First-principles data

monoclinic ordered Mg0.75Zn0.25O (P21/m) | PBE | shortest Zn–X distance (X any atom): 2.161 Å
MoTe2, sheet, +1.5% uniaxial strain in its plane, at right angles to a shortest lattice vector | LDA | DOS within ~0.2 eV of E_F: 0.235 states/eV per atom | strain energy: 2.469 meV per atom | uniaxial stress (tension positive): 1.255 N/m
monoclinic AsBr4Li (C2/m) | PBE+D3(BJ) | harmonic average of the effective mass of holes over crystal directions: 0.950 m0 | isotropic shear modulus μ (Hill approximation): 9.76 GPa | Young's modulus (Voigt–Reuss–Hill average): 24.62 GPa | Poisson's ratio (Hill): 0.261
tetragonal ordered Sn0.25Si0.25Ge0.5 (P-4m2) | RPBE | isotropic shear modulus μ (Hill approximation): 37.22 GPa | Young's modulus (Voigt–Reuss–Hill average): 90.03 GPa | C11: 104.1 GPa | C12: 17.95 GPa | C13: 32.49 GPa | C33: 90.81 GPa
hexagonal GePt6Si2 (P-62m), -2% [11-20] uniaxial strain | BLYP | DOS within ~0.2 eV of E_F: 0.215 states/eV per atom
orthorhombic ordered GeS1.5Te0.5 (Ima2) | PBE | DOS within ~0.4 eV of E_F: 0.334 states/eV per atom
delta-Al3Ni2 | MACE-MPA-0 (machine-learned potential) | V/N: 14 A^3/atom
monoclinic C5GeSn6 (Cm) | PBE | V/N: 18 A^3/atom